Formula  System  Theory  Remark  Result
bare Cu(111)  reaction AlEt3 → C6H14Al* + H* (by C-H scission; AlEt3 = triethylaluminium) at a full inhibitor layer of aniline (bound by aniline → C6H6N* + ½ H2; 5.4 per nm²), less one molecule per cell,, 1.48 nm² cell  r²SCAN+rVV10  -  length of the reacting C–H bond in the transition-state structure 2.39 angstrom; length of the reacting H–Cu bond in the transition-state structure 1.72 angstrom; length of the reacting C–Cu bond in the transition-state structure 2.60 angstrom
Ru(0001) (clean surface)  reaction Hf(MeCp)2Me2 → C14H19Hf* + H* (by C-H scission; Hf(MeCp)2Me2 = dimethylbis(methylcyclopentadienyl)hafnium) at a full inhibitor layer of aniline (bound by aniline → C6H6N* + ½ H2; 1.9 per nm²), 1.57 nm² supercell  r²SCAN+rVV10  -  length of the reacting C–H bond in the transition-state structure 1.48 angstrom; length of the reacting H–Ru bond in the transition-state structure 1.65 angstrom; length of the reacting C–Ru bond in the transition-state structure 2.11 angstrom
W(110) (clean surface)  reaction LaCp3 → C15H14La* + H* (by C-H scission; LaCp3 = tris(cyclopentadienyl)lanthanum) at a full inhibitor layer of (dimethylamino)trimethylsilane (bound by SiMe3(NMe2) → SiC5H14N* + ½ H2; 2.0 per nm²), less one molecule per cell,, 1.48 nm² supercell  r²SCAN+rVV10  an unconfirmed saddle  length of the reacting C–H bond in the transition-state structure 1.13 angstrom; length of the reacting H–W bond in the transition-state structure 2.06 angstrom; length of the reacting C–W bond in the transition-state structure 2.75 angstrom